| Compound | Space group | Method | Minimum vertical band gap from one-shot GW with spin-orbit coupling [eV] | Calculated difference between the direct and fundamental band gaps (G0W0+SOC) [eV] |
|---|---|---|---|---|
| ZnB₂Se₄ | I4̄ | G0W0 from r2SCAN (with r2SCAN's spin-orbit coupling added) | 3.53 | 0.06 |
| B₄As₃P | I4̄2m | G0W0 from r2SCAN (with r2SCAN's spin-orbit coupling added) | 2.18 | 0.21 |
| zincblende gallium(III) nitride | F4̄3m | G0W0 from r2SCAN (with r2SCAN's spin-orbit coupling added) | 3.32 | 0.00 |
| Be₄Sr₃Si₄B₄O₂₁ | P2₁ | G0W0 from r2SCAN (with r2SCAN's spin-orbit coupling added) | 9.40 | 0.27 |